rev-vdW-DF2 run on TiF2 adsorbed on Al-terminated γ-TiAl(110) precovered with 17.5 Al per nm², 1.37 nm² cell (remark: this method missed its lab check on clean surfaces) finished: formation energy w.r.t. Ti(s) + HF(g) + H2(g) = -3.46 eV, ΔE_ads relative to the clean surface (positive = weaker adsorption) = 0.49 eV
PBEsol run on Ru substituting for Si at the (101) twin boundary in MnP-type NiSi, 0.99 solute atoms per nm² (remark: not checked against measurements; a lower structure may exist) finished: lowest segregation energy relative to the same kind of site in bulk NiSi (negative if bound) = -1.16 eV
HSE06 run on monoclinic hafnia [P21/c], Rh_{i} defect, lowest formation energy configuration for each q (remark: not checked against measurements) finished: (+1/+2) thermodynamic transition level above the valence band edge = 2.19 eV, rate of change with pressure of ET − EV for the (+2/+1) level = 4 meV/GPa, rate of change with pressure of EC − ET for the (+2/+1) level = -4 meV/GPa
rev-vdW-DF2 run on bare NiAl(110) surface, ordered monolayer of the thiol C12H23F3S (R-SH → RS* + ½ H2, R = 12,12,12-trifluorododecyl), Γ = 3.46 molecules nm⁻², 2/cell (remark: this kind of calculation missed its lab check) finished: coating thickness t (highest atom of the surface before coating to highest atom of the monolayer, H ignored) = 12.6 Å
HSE06 ΔSCF on r²SCAN geometries run on amorphous In-Ga-Zn oxide (In:Ga:Zn = 3:2:1), Zn atom (with a share of the trapped electrons; neighbours O at 1.96, 2.06 and 2.16 Å; nearest metal Ga at 2.33 Å; 1.83 Å from the defect) at an O vacancy holding one H (charge -1; as H on metal; the missing O was bonded to 1 In, 1 Ga and 2 Zn; nearest metals Ga at 1.8 Å, Zn at 1.8 Å, In at 2.4 Å, Zn at 2.4 Å and Ga at 2.6 Å) (remark: not checked against measurements; a learned potential made the glass; it may ionize in a larger cell; metals trap two of the electrons, and in HSE06 such forms are almost never as stable as charge +1; without the cell's charged background, about 0.2 eV higher per unit of positive charge) finished: EB(Zn 2p) − ⟨EB(Zn 2p, defect-free film)⟩ = -0.15 eV
r²SCAN-D4//ωB97X-D3(BJ) run on the gas-phase dissociative ionization e⁻ + BMe3(SMe2) → BMe2(SMe2)⁺ + CH3 + 2 e⁻ (remark: not checked against measurements) finished: Eth (thermochemical, 0 K) = 8.41 eV
HSE06 (partly with r²SCAN force constants) + T-matrix and Boltzmann transport run on zinc-blende AlP [F-43m], B on P's site, neutral, 2 unpaired electrons, 1e20 defects/cm³ (remark: the same calculation in r2SCAN missed its lab check; leaves out scattering by the defect's spin or reorientation; rough, as its electronic state depends on the k-points; rough, as an atom is too loosely held to be harmonic) finished: lattice thermal conductivity κL at 300 K in the mass-only approximation for defect scattering = 89.3 W/m·K, lattice thermal conductivity κL at 300 K including only the force-constant perturbation of the defect = 36.0 W/m·K
r²SCAN run on Mn diffusion along the Σ7 (21-30)[0001] symmetric tilt grain boundary in hcp Ru (remark: this method missed its lab check) finished: E(substitutional Mn) − E(most stable Mn state there) = 0.00 eV, relative energy of the substitutional Mn–vacancy pair on Ru sites, referenced to the most stable Mn state there = 1.30 eV, excess energy of interstitial or interstitialcy Mn over the most favorable Mn state there = 1.36 eV